| Crystal | Symmetry | Case | Theory | Remark | Static dielectric constant ε0 |
|---|---|---|---|---|---|
| CsBa2O6I | R3 | - | PBEsol | - | 12 |
| Zn4SeTe3 | Pmm2 | - | r2SCAN+D4 | - | 10 |
| AlGa4In2P7 | Imm2 | +2% [100] uniaxial strain, lateral dimensions fixed | PBEsol | doubtful | 13 |
| Mg2SrSi2O7 | Imm2 | - | PBEsol | - | 16 |
| NaKRbFrOBr2 | Imm2 | - | PBEsol | - | 10 |
| CdI2Cl | C2 | - | PBEsol | - | 11 |
| BiLaO2Se | P2_1/m | +1.5% strain applied along the [001] axis | PBEsol | - | 30 |
| SnBaKRbI6 | R3 | - | PBEsol | - | 10 |